{"compound": "freestanding (100)-oriented Hf0.5Zr0.5O2 thin film 3 cation layers thick, cut from the ferroelectric orthorhombic Pca2_1 phase", "system": "polar axis c, Hf and Zr in alternate planes, bare", "method": "PBEsol on r²SCAN+rVV10 geometries", "remark": "not checked against measurements", "ΔE_bulk of the parent phase relative to the m-phase (P21/c) [meV per cation]": 55.2}